Simulation summary

## (22-47) twin GB in TaN (WC prototype)
PBEsol + Landauer transport results
remark: the same calculation in r2SCAN missed its lab check on pure metals' clean boundaries; a lower structure may exist; sensitive to the cell, as the crystal has few channels
specific resistance of one spin channel alone (spin up): 86.5 fΩ m²
specific resistance of one spin channel alone (spin down): 90.4 fΩ m²